crystal; space group; functional; bulk modulus [GPa]
Ba2Ac2GeS3; Pmma, orthorhombic; r2SCAN+rVV10; 54